Task: estimate the r²SCAN result for Al24Ga7MnN32 [Cm] (remark: the magnetic order is undecided).
Answer: net magnetization 0.06 Bohr magnetons per atom

Task: estimate the HSE06 result for Bi2O13P4 [C2/c].
Answer: net magnetization 0.00 Bohr magnetons per atom

Task: estimate the r²SCAN result for Fe7Co4Ga [Cmmm].
Answer: net magnetization 2.12 Bohr magnetons per atom

Task: estimate the HSE06+D3 result for NbO56Se7Te16 [Cm].
Answer: net magnetization 0.00 Bohr magnetons per atom

Task: estimate the r²SCAN result for lanthanum indate [Pm-3m].
Answer: net magnetization 0.00 Bohr magnetons per atom

Task: estimate the PBE0 result for Lu7O32RuY8 [Cm] (remark: the magnetic order is undecided).
Answer: net magnetization 0.10 Bohr magnetons per atom

Task: estimate the HSE06+D3 result for Ba2SiTe4 [P21/m].
Answer: net magnetization 0.00 Bohr magnetons per atom

Q: What does r²SCAN give for CaCu2Sn2 [P4/nmm]?
A: The net magnetization is 0.00 Bohr magnetons per atom.